| formula | space group | case | method | work function φ [eV] |
|---|---|---|---|---|
| (1 1 2) HfGa₂Al surface | #119 | - | DFT (r2SCAN) | 3.98 |
| ThSi (thorium monosilicide) | #63 | (1 1 1) slab | r2SCAN+rVV10 | 3.46 |
| (0 1 0) Ho₂Ni₂Pb surface | #65 | NSP calculation | DFT (r2SCAN) | 4.58 |
| (1 1 0) MoPt2-type WPt₂ surface | - | - | DFT-PBEsol | 5.38 |
| RhPd3ZnIn3 | P4/nmm | (201) surface | DFT (r2SCAN) | 4.52 |
| (1 0 0) SrZn₁₂ surface | #226 | - | DFT (r2SCAN) | 3.18 |
| kravtsovite (PdAg₂S) | - | (3 1 0) slab | DFT (r2SCAN) | 4.51 |
| (0001) K₂Pt₈Zn surface | #166 | - | DFT (r2SCAN) | 2.46 |
| (2 0 1) CuSbTe surface | #62 | - | DFT (r2SCAN) | 4.52 |
| (1 1 1̄) Hf₂NbC₂ surface | #15 | - | DFT (r2SCAN) | 3.53 |
| (101̄0) CaRh₃Zn₂ surface | #191 | - | DFT-PBEsol | 3.10 |
| (1 1 0) HfW₂N₄ surface | #58 | - | DFT (r2SCAN) | 4.53 |